DFT results

When LiCmPo2 in R-3m is calculated with r2SCAN+rVV10, the largest spin moment within a sphere is 6.87 μB.
When La2FeCo3Si4 in P-4m2 is calculated with r²SCAN, the field gradient Vzz (La) is -7.36 ×10²¹ V/m², the field gradient's asymmetry (La) is 0.07, the quadrupole coupling size (La) is 36.7 MHz, the highest NQR line (La) is 7.85 MHz, the field gradient Vzz (Fe) is -2.18 ×10²¹ V/m² and the field gradient's asymmetry (Fe) is 0.27.
We ran r2SCAN+rVV10 on Sr2AuGaP in P21/m and found that its colour CIELAB (L*) is 65, its colour CIELAB (a*) is 0.00, its colour CIELAB (b*) is -9 and its colour CIELAB (C*) is 9.
When Ca3In2P4 in C2/c is calculated with r²SCAN, the formation energy is -1.0 eV per atom.
We ran r²SCAN on Y3Zr2Zn3 in Immm and found that its mean interband ε2 from 800 to 2500 nm is 32.
We ran r²SCAN on MgAg3Sn in Cmcm and found that its states at the Fermi level is 0.27 per eV per atom.
When Ca9O2F14 in P-3 is calculated with r2SCAN shifted to the HSE06 gap, the refractive index at 589 nm (across c) is 1.51 and the refractive index at 589 nm (along c) is 1.52.
We ran r²SCAN on FeCo in P4mm and found that its formation energy is -0.2 eV per atom.
When HfFeAl4 in Pmma is calculated with r²SCAN, the resistivity times mean free path along worst axis is 45.8 ×10⁻¹⁶ Ω m².
We ran r²SCAN on Ba3SrPt2O9 in P-3m1 (remark: metallic, and in good metals electrons carry most of the heat) and found that its bulk over shear modulus is 2.12, its longitudinal sound speed is 5.01 km/s, its transverse sound speed is 2.70 km/s, its mean sound speed is 3.01 km/s, its Debye temperature is 365 K and its minimum lattice thermal conductivity is 0.96 W/(m K).
We ran r²SCAN on Sc6AlAs2Se3 in C2/m and found that its permittivity at 633 nm (ε1) is 1.8 and its permittivity at 633 nm (ε2) is 10.
When Y2Rh2Zn in Immm is calculated with r²SCAN, the formation energy is -0.8 eV per atom.